DFT results

Task: estimate the r²SCAN+U result for Mo2NiO7 in R-3, #148.
Answer: formation energy -1.78 eV/atom